Compound & Space group & Case & Method & Remark & Result \\
\hline
amorphous InGaZnO4 of low density (4.75 g/cm³) & - & O atom (bonded to 3 In and 1 Ga; 2.47 Å from the defect) at interstitial H (charge -1; as H on metal; nearest metals In at 1.9 Å, Zn at 1.9 Å, In at 2.3 Å, Ga at 3.1 Å and In at 3.3 Å) & r²SCAN & such values missed their lab check; a learned potential made the glass; usually not the lowest form at this charge; includes a lasting rearrangement of the glass & NQCC C_Q for ¹⁷O -2.91 MHz; EFG asymmetry parameter η 0.84 \\
wurtzite GaN & - & arsenic substitutional on nitrogen complexed with an interstitial hydrogen atom (As$_{N}$–H$_{i}$), charge -1, atom: As with 4 Ga at 2.26 to 2.30 Å, part of the defect & HSE06 ΔSCF on r²SCAN geometries & such values missed their lab check & ΔE$_{B}$(As 3d) relative to As_Ga (q = +2) -5.60 eV \\
gas-phase dissociation HfH(NMe2) → Hf(NMe2) + H & - & - & ωB97M-V//ωB97X-D3(BJ) & not checked against measurements; the spin-orbit correction may lower a closed shell slightly too much & dissociation energy at 0 K 2.90 eV \\
W & Im-3m, No. 229 & ruthenium diffusing by the vacancy mechanism, on W's site, paired with a vacancy of W & PBEsol on r²SCAN geometries & not checked against measurements & barrier to long-range 3D migration 1.67 eV; peak energy of the highest impurity–vacancy exchange step, measured from the most strongly bound impurity–vacancy pair 1.23 eV; vacancy–solute binding energy, positive for attraction 0.50 eV \\